Computed values

formula; case; method; remark; initial-state Cu 2p core-level binding-energy shift relative to the perfect crystal (single atom 3.5 Å from the defect center, lower value of the 2 inequivalent sites at that distance) [eV]; initial-state Cu 2p core-level shift (CLS, binding-energy scale) from pristine bulk for one atom in the shell 3.5 Å from the defect center, higher in value of the shell's 2 site classes [eV]; initial-state Cu 2p core-level binding energy shift relative to the pristine crystal for an atom 4.1 Å from the defect center [eV]; initial-state Cu 2p core-level binding-energy shift relative to the perfect crystal (single atom 4.3 Å from the defect center, lower value of the 2 inequivalent sites at that distance) [eV]; initial-state Cu 2p core-level shift (CLS, binding-energy scale) from pristine bulk for one atom in the shell 4.3 Å from the defect center, higher in value of the shell's 2 site classes [eV]; average change in copper 2p binding energy from its perfect-crystal value for 2 atoms 4.4 Å from the defect center (initial-state approximation) [eV]
cuprite Cu₂O; (Hᵢ–Cl_{O}) defect complex, q = 0; DFT (r2SCAN); such values missed their lab check, which had only other elements; -0.51; -0.44; 0.14; 0.00; 0.18; -0.02